First-principles data

Crystal & Case & Method & Remark & Result \\
\hline
Ge(100)-(2×1), with one H on each dimer atom & reaction Ge-H* + SiH3(NiPr2) → Ge-SiH3* + HNiPr2 (ligand exchange on a hydrogen-ended surface), 1.28 nm² cell & r²SCAN+rVV10 & - & ZPE correction to the activation barrier, relative to the adsorbed state 0.12 eV; zero-point vibrational contribution to the energy of the activated complex, relative to the separated reactants 0.13 eV; change in zero-point energy on adsorption, before reaction 0.01 eV; ZPE correction to the reaction energy, separated reactants → separated products 0.08 eV \\
F_O in a-Ga2O3 & O site, pre-defect bonds to Ga of 1.81/1.87/1.92 Å, E_F = E_C, vs. ½F2 and ½O2 & DFT (r2SCAN) & a learned potential made the glass; not checked against measurements; one site in one model & ΔE_f (charge +1) 0.19 eV \\